Simulation summary

According to r2SCAN+rVV10, K3Na(SO4)2 (P-3m1) has a lowest optical vibration at Γ of -51 cm⁻¹ and a highest vibration at Γ, with the longitudinal shift of 1286 cm⁻¹.
At the the Wannier-Mott model (on r2SCAN's masses and permittivity) level, sulvanite copper niobium selenide shows a radius of the exciton by the Wannier-Mott model of 4.6 Å and a binding energy of the exciton by the Wannier-Mott model of 0.238 eV.